Within optB88-vdW//r2SCAN+rVV10, the reaction [C6H6N]* + MoCl5 → Cl* + [C6H6N]MoCl4 at a full inhibitor layer of aniline (bound by aniline + OH* → C6H6N* + H2O; 4.6 per nm²) on hydroxyl-covered (-111) face of monoclinic-phase HfO2 with 2.3 singly coordinated and 2.3 bridging OH species per nm² (surface cell area 1.31 nm²) (remark: not checked against measurements; a higher saddle may lie on the way; an unconfirmed saddle) is found to have a ΔE‡ relative to the separated reactants of 2.61 eV and a reaction barrier from the adsorbed state of 3.36 eV. The reaction MoCl5 → MoCl4* + Cl* at a full inhibitor layer of butanethiol (bound by BuSH → C4H9S* + ½ H2; 5.3 per nm²), less one molecule per cell, on W(110), with half a layer of O in threefold hollows (2×1) (1.70 nm² cell) was studied in rev-vdW-DF2//r2SCAN+rVV10 (remark: not checked against measurements; an unconfirmed saddle; the reference layer relaxed to a lower form), where its ΔE‡ relative to the separated reactants equals -0.59 eV and its inhibitor-induced shift in transition-state energy (inhibited minus uninhibited surface, each at its best site) equals 1.18 eV. The reaction [C6H5S]* + HfCp(NMe2)3 → NMe2* + [C6H5S]Hf(C5H5)(NMe2)2* (HfCp(NMe2)3 = (cyclopentadienyl)tris(dimethylamido)hafnium) at a full inhibitor layer of benzenethiol (bound by PhSH → C6H5S* + ½ H2; 1.9 per nm²) on bare Ru(0001) surface (surface cell area 1.57 nm²) was studied in rev-vdW-DF2//r2SCAN+rVV10 (remark: not checked against measurements; an unconfirmed saddle), where its ΔE‡ relative to the separated reactants equals 1.49 eV and its reaction barrier from the adsorbed state equals 2.25 eV. Within HSE06-D3(BJ)//r2SCAN+rVV10 with a ωB97M-V cluster correction, the reaction MoCl5 → MoCl4(Cl)* + Cl* (in which the surface's Si-Cl bond parts, with what it took from the surface in brackets) on (101)-oriented α-cristobalite SiO2 capped with 4.9 Cl atoms per nm² of surface (surface cell area 1.63 nm²) (remark: r2SCAN+rVV10 missed its lab check on barriers) is found to have a ΔE‡ relative to the separated reactants of 0.95 eV. Within optB88-vdW//r2SCAN+rVV10, the reaction [C2H3O2]* + Hf(NMe2)4 → NMe2* + [C2H3O2]Hf(NMe2)3* (Hf(NMe2)4 = tetrakis(dimethylamido)hafnium) at a full inhibitor layer of acetic acid (bound by AcOH → C2H3O2* + ½ H2; 7.2 per nm²), less one molecule per cell, on bare Pt(111) surface (surface cell area 1.67 nm²) (remark: not checked against measurements; from a constrained structure, not a true saddle) is found to have a ΔE‡ relative to the separated reactants of 2.22 eV and a reaction barrier from the adsorbed state of 3.76 eV. The reaction O-H* + MoCl5 → O-MoCl4* + HCl at a full inhibitor layer of ethanol (bound by EtOH + OH* → C2H5O* + H2O; 3.4 per nm²) on amorphous WO3 slab with a surface OH density of 4.1 per nm², modeling the native oxide on tungsten (surface cell area 1.46 nm²) was studied in optB88-vdW//r2SCAN+rVV10 (remark: not checked against measurements; a surface atom is drawn up, over an unknown barrier; from a constrained structure, not a true saddle; one patch of a glass that a learned potential made; the products lie above the transition state), where its ΔE‡ relative to the separated reactants equals -0.70 eV and its inhibitor-induced shift in transition-state energy (inhibited minus uninhibited surface, each at its best site) equals -0.32 eV. Within optB88-vdW//r2SCAN+rVV10, the reaction O-H* + HfCl4 → O-HfCl3* + HCl at a full inhibitor layer of 3-hexyne (bound by hexyne + H* → C6H11*; 3.1 per nm²), less one molecule per cell, on TiN(111) terminated by a full O overlayer where the next N plane would sit, with one H per three O (surface cell area 1.62 nm²) (remark: not checked against measurements; the top may be a constrained point on the way into the layer) is found to have a ΔE‡ relative to the separated reactants of -0.04 eV, a reaction barrier from the adsorbed state of 0.65 eV and an inhibitor-induced shift in transition-state energy (inhibited minus uninhibited surface, each at its best site) of 1.02 eV. Within optB88-vdW//r2SCAN+rVV10, the reaction MoF6 → MoF5* + F* at a full inhibitor layer of aniline (bound by aniline → C6H6N* + ½ H2; 2.6 per nm²) on bare Mo(110) surface (surface cell area 1.54 nm²) (remark: not checked against measurements; the inhibitors move aside, over an unknown barrier) is found to have a ΔE‡ relative to the separated reactants of -0.53 eV, an inhibitor-induced shift in transition-state energy (inhibited minus uninhibited surface, each at its best site) of 2.22 eV and a ΔE_rxn (separated reactants → adsorbed products) of -1.53 eV. Within r2SCAN+rVV10, the reaction MoO2Cl2 → MoOCl2* + O* at a full inhibitor layer of aniline (bound by aniline → C6H6N* + ½ H2; 3.9 per nm²) on distorted bare cubic TaN(100) surface (surface cell area 1.54 nm²) (remark: not checked against measurements; from a constrained structure, not a true saddle; its electronic state is in doubt; other bonds change too; the ideal slab's distortion is peculiar to this cell) is found to have a ΔE‡ relative to the separated reactants of -1.14 eV and an inhibitor-induced shift in transition-state energy (inhibited minus uninhibited surface, each at its best site) of 4.30 eV. Within r2SCAN+rVV10, the reaction Hf(NMe2)4 → C8H23HfN4* + H* (by C-H scission; Hf(NMe2)4 = tetrakis(dimethylamido)hafnium) at a full inhibitor layer of aniline (bound by aniline → aniline*; 1.3 per nm²) on bare Ir(111) surface (surface cell area 1.59 nm²) (remark: not checked against measurements; an unconfirmed saddle) is found to have a ΔE‡ relative to the separated reactants of -0.77 eV, a reaction barrier from the adsorbed state of 0.59 eV and an inhibitor-induced shift in transition-state energy (inhibited minus uninhibited surface, each at its best site) of 2.71 eV. Within r2SCAN+rVV10, the reaction C8H17S* + H2 → OctSH + H* at a full inhibitor layer of 1-octanethiol (bound by OctSH → C8H17S* + ½ H2; 6.1 per nm²) on bare Cu(111) surface (surface cell area 1.48 nm²) (remark: this method missed its lab check on layers' densities and losses; a higher saddle may lie on the way) is found to have a ΔE‡ relative to the separated reactants of 1.19 eV and a highest energy barrier from a minimum lying on the path itself of 0.83 eV. The reaction RuCp2 → Ru(C5H5)* + C5H5* (RuCp2 = bis(cyclopentadienyl)ruthenium) on amorphous MoO3 with 4.1 OH/nm² (model of the native oxide on Mo) (surface cell area 1.46 nm²) was studied in optB88-vdW//r2SCAN+rVV10 (remark: r2SCAN+rVV10 missed its lab check on barriers; a higher saddle may lie on the way; a lower path may exist; one patch of a glass that a learned potential made; the path was followed in a higher electronic state; the saddle covers only part of the step), where its ΔE‡ relative to the separated reactants equals 1.43 eV. The reaction Ru(acac)2(CO)2 → Ru(acac)2(CO)* + CO (Ru(acac)2(CO)2 = bis(acetylacetonato)dicarbonylruthenium) on hydroxylated m-ZrO2(-111) surface (4.5 bridging OH/nm²) (surface cell area 1.33 nm²) was studied in HSE06-D3(BJ)//r2SCAN+rVV10 (remark: r2SCAN+rVV10 missed its lab check on barriers), where its ΔE‡ relative to the separated reactants equals 0.33 eV. The reaction [C6H6N]* + MoO2Cl2 → Cl* + [C6H6N]MoO2Cl at a full inhibitor layer of aniline (bound by aniline → C6H6N* + ½ H2; 4.3 per nm²) on NiAl(110) (clean surface) (surface cell area 0.92 nm²) was studied in rev-vdW-DF2//r2SCAN+rVV10 (remark: not checked against measurements; from a constrained structure, not a true saddle; the top may be a constrained point on the way into the layer), where its ΔE‡ relative to the separated reactants equals 1.17 eV. Within optB88-vdW//r2SCAN+rVV10, the reaction [C3H9O3Si]* + HfCl4 → Cl* + [C3H9O3Si]HfCl3* at a full inhibitor layer of trimethoxy(propyl)silane (bound by Si(nPr)(OMe)3 → SiC6H15O3* + ½ H2; 1.4 per nm²), less one molecule per cell, on bare Co(0001) surface (surface cell area 1.47 nm²) (remark: not checked against measurements; a higher saddle may lie on the way; from a constrained structure, not a true saddle) is found to have a ΔE‡ relative to the separated reactants of -2.20 eV. The reaction Ru(C5H5)* + H2 → RuH(C5H5)* + H* (with that H on an atom that held the fragment) on amorphous Al2O3 with 7.2 OH per nm² after RuCp2 chemisorption by O-H* + RuCp2 → O-Ru(C5H5)* + CpH (surface cell area 1.11 nm²) was studied in rev-vdW-DF2//r2SCAN+rVV10 (remark: not checked against measurements; one patch of a glass that a learned potential made; the slab has a lower form), where its ΔE‡ relative to the separated reactants equals 0.86 eV and its ΔE_rxn (separated reactants → adsorbed products) equals 0.23 eV. The reaction O-H* + MoO2Cl2 → O-MoO2Cl* + HCl on Si0.5Ge0.5(100), with OH on each dimer's Si and H on its Ge, on alternate sides of the row (1.22 nm² cell) was studied in optB88-vdW//r2SCAN+rVV10 (remark: r2SCAN+rVV10 missed its lab check on barriers; one random arrangement of the alloy), where its ΔE‡ relative to the separated reactants equals -0.30 eV. The reaction [C4H9S]* + Ru(tmm)(CO)3 → [C4H9S]Ru(tmm)(CO)2* + CO (Ru(tmm)(CO)3 = tricarbonyl(trimethylenemethane)ruthenium) at a full inhibitor layer of butanethiol (bound by BuSH → C4H9S* + H*; 2.5 per nm²), less one molecule per cell, on TiC(100) (clean surface) (surface cell area 1.21 nm²) was studied in rev-vdW-DF2//r2SCAN+rVV10 (remark: not checked against measurements), where its ΔE‡ relative to the separated reactants equals 0.37 eV, its reaction barrier from the adsorbed state equals 1.76 eV, its ΔE_rxn (separated reactants → adsorbed products) equals 0.02 eV and its ΔEr for non-interacting reactants going to non-interacting products equals 0.79 eV. The reaction Ru(EtCp)2 → C14H17Ru* + H* (by C-H scission; Ru(EtCp)2 = bis(ethylcyclopentadienyl)ruthenium) at a full inhibitor layer of butanethiol (bound by BuSH → C4H9S* + ½ H2; 7.0 per nm²) on bare Rh(111) surface (surface cell area 0.99 nm²) was studied in optB88-vdW//r2SCAN+rVV10 (remark: not checked against measurements; a surface atom is drawn up, over an unknown barrier; from a constrained structure, not a true saddle; its electronic state is in doubt; r2SCAN+rVV10's magnetism here may be an artefact), where its ΔE‡ relative to the separated reactants equals 4.40 eV, its reaction barrier from the adsorbed state equals 5.23 eV and its inhibitor-induced shift in transition-state energy (inhibited minus uninhibited surface, each at its best site) equals 5.77 eV. Within r2SCAN+rVV10, the reaction HfCl4 → HfCl3* + Cl* at a full inhibitor layer of aniline (bound by aniline → C6H6N* + H*; 1.7 per nm²) on RuO2(110) (clean surface) (surface cell area 1.18 nm²) (remark: not checked against measurements; an unconfirmed saddle; r2SCAN+rVV10's magnetism here may be an artefact; the inhibitors move aside, over an unknown barrier) is found to have a ΔE‡ relative to the separated reactants of -2.68 eV, a reaction barrier from the adsorbed state of 0.36 eV and an inhibitor-induced shift in transition-state energy (inhibited minus uninhibited surface, each at its best site) of 0.48 eV. The reaction [C6H5N]H* + Hf(NMe2)4 → [C6H5N]Hf(NMe2)3* + HNMe2 (Hf(NMe2)4 = tetrakis(dimethylamido)hafnium) at a full inhibitor layer of aniline (bound by aniline → C6H6N* + H*; 2.7 per nm²) on clean NiSi(010) (Pnma setting, b the shortest axis) (surface cell area 1.13 nm²) was studied in optB88-vdW//r2SCAN+rVV10 (remark: not checked against measurements; an unconfirmed saddle; other bonds change too; the slab has a lower form), where its ΔE‡ relative to the separated reactants equals 0.05 eV and its reaction barrier from the adsorbed state equals 1.37 eV. Within r2SCAN+rVV10, the reaction O-[C3H9Si]* + HfCl4 → O-HfCl3* + [C3H9Si]Cl at a full inhibitor layer of (dimethylamino)trimethylsilane (bound by SiMe3(NMe2) + H* → SiC3H9* + C2H7N; 2.3 per nm²) on hydroxylated rutile SnO2(110) (4.7 terminal and 4.7 bridging OH per nm²) (surface cell area 1.29 nm²) (remark: not checked against measurements; sensitive to the slab's thickness; the top may be a constrained point on the way into the layer) is found to have a ΔE‡ relative to the separated reactants of 0.95 eV. The reaction O-H* + Hf(NMe2)4 → O-Hf(NMe2)3* + HNMe2 (Hf(NMe2)4 = tetrakis(dimethylamido)hafnium) at a full inhibitor layer of bis(dimethylamino)dimethylsilane (bound by SiMe2(NMe2)2 + H* → SiC4H12N* + C2H7N; 2.8 per nm²), less one molecule per cell, on wz-CoO(0001) with 5.7 bridging OH nm⁻², as a model of the native oxide on cobalt (surface cell area 1.40 nm²) was studied in optB88-vdW//r2SCAN+rVV10 (remark: not checked against measurements; from a constrained structure, not a true saddle; this method nearly closes the oxide's gap), where its ΔE‡ relative to the separated reactants equals -0.54 eV and its reaction barrier from the adsorbed state equals 0.53 eV.